Calculated properties

With r2SCAN+rVV10, we obtain for tetragonal RbLa2Ag3Te8 (rubidium lanthanum silver telluride) (space group P4mm, #99) a modulus of rigidity of 13 GPa and a tensile modulus of 36 GPa.
Calculations on rhombohedral Ba-Cu-Ga compound BaCu2Ga (space group R-3m, #166) with DFT (r2SCAN) yield a modulus of rigidity of 23 GPa and a tensile modulus of 60 GPa.
With r2SCAN+rVV10, we obtain for orthorhombic Sc-Ni-Sn compound Sc3NiSn2 (space group Pnma, #62) a modulus of rigidity of 47 GPa and a tensile modulus of 119 GPa.
Calculations on orthorhombic Li2SiO3 (lithium metasilicate) (space group Cmc21, #36) with r2SCAN+rVV10 yield a modulus of rigidity of 55 GPa and a tensile modulus of 137 GPa.
Calculations on monoclinic Mg3Ni2O6 (magnesium nickel oxide) (space group C2/m, #12) with DFT (r2SCAN) yield a modulus of rigidity of 96 GPa and a tensile modulus of 240 GPa.
Calculations on tetragonal LiLa2Ir4Ge3 (lithium lanthanum iridium germanide) (space group P-4m2, #115) with DFT (r2SCAN) yield a modulus of rigidity of 50 GPa and a tensile modulus of 134 GPa.
Calculations on PtSeS (space group P3m1) with r2SCAN+D4 yield a modulus of rigidity of 31 GPa and a tensile modulus of 76 GPa.
With DFT (r2SCAN), we obtain for monoclinic TaAs2 (tantalum diarsenide) (space group C2/m, #12) a modulus of rigidity of 105 GPa and a tensile modulus of 254 GPa.
With DFT (r2SCAN), we obtain for cubic Sc3ZrN3 (scandium zirconium nitride) (space group I-43m, #217) a modulus of rigidity of 115 GPa and a tensile modulus of 280 GPa.
With r2SCAN+rVV10, we obtain for HgZn3Te4 (space group I-42m) a modulus of rigidity of 22 GPa and a tensile modulus of 56 GPa.
Calculations on monoclinic Ba-Ag compound Ba3Ag8 (space group C2/m, #12) with DFT (r2SCAN) yield a modulus of rigidity of 15 GPa and a tensile modulus of 40 GPa.
With DFT (r2SCAN), we obtain for monoclinic Ni5O6 (nickel oxide) (space group C2/m, #12) a modulus of rigidity of 86 GPa and a tensile modulus of 220 GPa.
With r2SCAN+U, we obtain for KCu4MgV3O13 (space group P21/m) a modulus of rigidity of 41 GPa and a tensile modulus of 107 GPa.
Calculations on orthorhombic In-Sn-Bi compound InSnBi (space group Pnma, #62) with DFT (PBEsol) yield a modulus of rigidity of 7 GPa and a tensile modulus of 20 GPa.
With r2SCAN+rVV10, we obtain for tetragonal AgCuZnSiTe4 (space group I-4, #82) a modulus of rigidity of 22 GPa and a tensile modulus of 59 GPa.
With r2SCAN+U, we obtain for cubic Cu2CoO4 (copper cobalt oxide) (space group Fd-3m, #227) a modulus of rigidity of 65 GPa and a tensile modulus of 175 GPa.